| Formula | System | Theory | Remark | Result |
|---|---|---|---|---|
| OH-terminated α-cristobalite SiO2(101) with 4.9 single Si-OH groups per nm² | band of the O-H stretch of weakly hydrogen-bonded OH2 bonded to Y (one mode per cell) at the reacting site after the step Y-O-H* + HfCl4 → Y-O-HfCl3* + HCl (earlier: YCp3 binds at O-H and loses Cp as CpH, then H2O replaces the grafted group's Cp with OH, releasing CpH (twice)), 1.6 nm² cell | r²SCAN+rVV10 | not checked against measurements; one OH had gained or lost an atom beforehand, which the equation doesn't show; the product may have lower forms | IR band intensity per simulation cell (electric field along the surface normal) 30 km/mol |
| NH2/H-terminated Si(100)-(2×1) (one of each per dimer, all NH2 on the same side of the dimer row) | band of the Si-N stretch of NH2 bonded to Si (4 modes per cell), 1.2 nm² cell | PBEsol | not checked against measurements; rough, from few k-points | in-plane IR intensity per cell (x + y) 120 km/mol |
| hydroxylated alpha-Al2O3 (0001) carrying 15.3 × 10¹⁴ bridging OH/cm² | band of the O-H stretch of hydrogen-bonded OH bonded to two Al (2 modes per cell) at the reacting site before the step O-H* + HfBr4 → O-HfBr3* + HBr, 1.4 nm² cell | PBEsol | not checked against measurements | IR band intensity per simulation cell (electric field along the surface normal) 0.4 km/mol |
| InGaZnO4 (amorphous, surface OH: 6.9 nm⁻²) | band of the bend of OH bonded to Mo (mixed with the torsion of OH bonded to Mo; one mode per cell) at the reacting site after the step O-MoO2Cl* + H2O → O-MoO2(OH)* + HCl (earlier: MoO2Cl2 binds at O-H and loses Cl as HCl), 1.2 nm² cell | r²SCAN+rVV10 | not checked against measurements; one small patch, and a learned potential made the glass; the product may have lower forms | IR band intensity per simulation cell (electric field along the surface normal) 13 km/mol |
| bare Mo(110) | band of the antisymmetric C-H stretch of CH3 bonded to Si (2 modes per cell) at the reacting site after the step SiHMe3 → SiMe3* + H*, 1.1 nm² cell | rev-vdW-DF2 | not checked against measurements; the product may have lower forms | IR band intensity per simulation cell (electric field along the surface normal) 2.6 km/mol |
| bare Rh(111) | band of the Mo-Cl stretch of Cl bonded to Mo (one mode per cell) at the reacting site after the step MoO2Cl2 → MoO2Cl* + Cl*, 1.0 nm² cell | rev-vdW-DF2 | not checked against measurements; the product may have lower forms | IR band intensity per simulation cell (electric field along the surface normal) 34 km/mol |
| adsorbate-free Si0.5Ge0.5(001)-2×1 | band of the torsion of BH2 bonded to Si (one mode per cell) at the reacting site after the step BH3(g) → BH2* + H* (at the two atoms of one dimer (bare Si and bare Si)), 2.5 nm² cell | rev-vdW-DF2 | not checked against measurements; the product may have lower forms | IR band intensity per simulation cell (electric field along the surface normal) 0.0 km/mol |
| hydroxylated monoclinic HfO2(-111), with 2.3 terminal OH and 2.3 bridging OH per nm² | band of the bend of OH bonded to two Hf (the highest in wavenumber of 3 such; one mode per cell) at the reacting site after the step O-H* + HfCl4 → O-HfCl3* + HCl, 1.3 nm² cell | rev-vdW-DF2 | not checked against measurements; the product may have lower forms | IR band intensity per simulation cell (electric field along the surface normal) 0.7 km/mol |
| SH/H-terminated Ge(100)-(2×1) (one of each per dimer, all SH on the same side of the dimer row) | band of the S-H stretch of SH bonded to Ge and Hf (one mode per cell) at the reacting site after the step S-H* + HfCl4 → S-HfCl3* + HCl, 1.3 nm² cell | r²SCAN+rVV10 | not checked against measurements; the product may have lower forms | IR band intensity per simulation cell (electric field along the surface normal) 0.4 km/mol |
| hydroxylated MgO(111), bridging OH density 13.1/nm² | band of the bend of OH bonded to three Mg (mixed with the bend of OH bonded to Hf and three Mg; the 3rd highest in wavenumber of 4 such; 3 modes per cell) at the reacting site after the step O-H* + Hf(NMe2)4 → O-Hf(NMe2)3* + HNMe2, 0.9 nm² cell | rev-vdW-DF2 | not checked against measurements; the product may have lower forms | IR band intensity per simulation cell (electric field along the surface normal) 24 km/mol |
| bare Al(111) | band of the C-H stretch of CH bonded to two C and Ru (5 modes per cell) at the reacting site after the step RuCp2 → Ru(C5H5)* + C5H5*, 1.1 nm² cell | rev-vdW-DF2 | not checked against measurements; the product may have lower forms | IR band intensity per simulation cell (electric field along the surface normal) 2.4 km/mol |
| β-Si3N4(0001) with 6.0 NH2/nm² and 6.0 NH/nm² | band of the C-H stretch of CH2 bonded to C and N (mixed with the C-H stretch of CH3 bonded to N; the lower in wavenumber of 2 such; 4 modes per cell) at the reacting site after the step N-H* + Hf(NEtMe)4 → N-Hf(NEtMe)3* + HNEtMe, 1.5 nm² cell | r²SCAN+rVV10 | not checked against measurements; the product may have lower forms | IR band intensity per simulation cell (electric field along the surface normal) 24 km/mol |